Computed values

* single Au impurity in OSG (SiCOH) with a CH3/Si ratio of 1, charge +1, mean over cells' lowest sites: DFT (r2SCAN) (remark: the glass is a bond-switching model) Bader partial charge of gold 0.14 e, net spin moment 0.0 Bohr magnetons